Simulation summary

In the lab, bulk Al2O3 (α, R-3c) shows a band gap of 8.8 eV (300 K). When a (11-20) slab of Al2O3 (aluminum(III) oxide) [R3m, No. 160] (7.5 Å thick) is calculated with LDA, the calculated Eg (direct) is 3.357 eV. When V_Si^× (site 8 of 9) in Ge2Si9C [P3m1, No. 156] (supercell size: 48 atoms, reference: pure elements) is calculated with LDA (remark: doubtful: it includes the strain energy of another functional's geometry), the E_f is 1.89 eV.